clean (100) surface of germanium with p(2×2) ordering of buckled dimers, surface Ge atom (bonded to 3 Ge, and to C of the adsorbate; 0.4 Å below the adsorbate-free surface's top heavy atom) beside reacted AlMe2Cl (split into CH3AlCl (on Ge) and CH3 (on Ge)), coverage 0.78 per nm²
functional: r²SCAN on r²SCAN+rVV10 geometries
remark: other products may be lower
Bader charge of Ge (ground state): 0.43 e
Bader charge of Ge (with the core hole, counting its charge): 0.11 e